TiIrSi [Pnma]; r2SCAN+D3(BJ); density of electronic states g(E) within roughly 0.4 eV on either side of the Fermi level 0.608 states/eV per atom
CoRuNi₂Si₂ [Pmn2₁]; DFT (r2SCAN); average bond length from Ru to its 13 closest atoms 2.622 Å
TaRhCuGa [F4̄3m], neutral vacancy on the copper sublattice (VCu), 32-atom cell, from the pure elements; hybrid DFT (HSE06) (remark: doubtful: it includes the strain energy of another functional's geometry); defect formation energy 0.25 eV
SnGeSi4 [P3m1], Ga substituting for Ge (next to 1 Ge and 3 Si), 1 in 6; SG4 (remark: doubtful: it includes the strain energy of another functional's geometry); substitution energy -0.06 eV
L21 TiPd₂In, (110) face, 4.5 Å film; hybrid DFT (HSE06); E_vac − EF 4.23 eV
TiTa3Nb2Ge3 [R3]; PET-OMat-S (machine-learned potential); V/N 18.3 Å³/atom
CaAgF4 [I4/mcm], Br substituting for F, 1 in 16; AM05 (remark: doubtful: the average over energy may be far from the value at the Fermi level itself, and can even change the other way); density of electronic states g(E) within roughly 0.4 eV on either side of the Fermi level 0.426 states/eV per atom
MgZn₅S₅Se [P3m1], neutral vacancy on the sulfur sublattice (VS) (site 3 of 5), 36-atom cell; DFT (r2SCAN); average outward relaxation of the first-neighbor shell around the defect -0.199 Å; largest atomic shift in the host crystal 0.525 Å
SrZnO2 [Pna21]; DFT (PBEsol) (remark: without LO-TO splitting); highest Γ-point phonon frequency 558 1/cm
Pd₄CuIn [C2/m], platinum at the palladium position (PtPd) (next to 2 Cu, 3 In and 7 Pd), 1 in 24; DFT (r2SCAN); substitution energy 0.08 eV
SrTa4O11 [P6322], Sc substituting for Ta (site 1 of 2), 1 in 8; DFT (r2SCAN); total magnetization of the cell 2 μB; maximum atom-resolved spin moment 0.169 μB
TiAu₄ [I4/m]; SOGGA (remark: doubtful: it includes the strain energy of another functional's geometry); enthalpy of formation -0.32 eV/atom